DFT results

Formula, Space group, System, Functional, Remark, Result
Sc₄Rh₂NiGa, R3̄m, -, HSE, -, density of electronic states g(E) within roughly 0.2 eV on either side of the Fermi level 0.432 states/eV per atom
stannite Cu2HgGeTe4, I-42m, "(100) surface, 12.3 Å film", GGA-PBEsol, -, ionization potential 4.69 eV
TaFe₂Sn, Fm3̄m, "neutral Fe vacancy (V_Fe), 32-atom cell", r²SCAN, not the ground state, mean outward relaxation of the nearest neighbours around the defect -0.037 Å; maximum change in position of a host atom 0.086 Å
CdZn4Te5, I-4, "neutral Zn vacancy, 30-atom cell, from the pure elements", GGA-PBEsol, -, formation energy 2.28 eV